Computed values

Crystal & Space group & Case & Theory & Remark & Result \\
\hline
Si & Fd-3m & interstitial Cu at the 90° Shockley partial, Burgers vector 1/6⟨112⟩, line along ⟨110⟩, glide plane (111), core structure: glide set, with the double-period reconstruction, one defect per 15.4 Å of line & r2SCAN & this method missed its lab check & defect–dislocation binding energy for q = +1, positive for attraction 0.39 eV \\
SiC & P6$_3$mc, no. 186 & Si_i at the Si-core vacancy-type Frank partial dislocation, 4H polytype, b = 1/4[0001], ξ along ⟨11-20⟩, faulted (0001) plane, lowest-energy core among those searched, 12.3 Å line length per defect & r2SCAN & this method missed its lab check in Si; the core shifts or is rebuilt, so it depends on the defects' spacing & binding energy to the dislocation (positive = attractive) for a mid-gap Fermi level, charge state +1 at the core and +2 in the bulk 5.90 eV; defect–dislocation binding energy for q = +2, positive for attraction 5.45 eV; defect–dislocation binding energy for q = +1, positive for attraction 6.72 eV; defect–dislocation binding energy for q = 0, positive for attraction 6.69 eV \\
GaAs & F-43m & C on Ga's site at the Ga core of the 30° Shockley partial, Burgers vector 1/6⟨112⟩, line along ⟨110⟩, glide plane (111), core structure: glide set, with its core atoms paired along the line, one defect per 16.0 Å of line & HSE06 on r2SCAN geometries & the same calculation in r2SCAN missed its lab check in Si & defect–dislocation binding energy for q = 0, positive for attraction 1.47 eV \\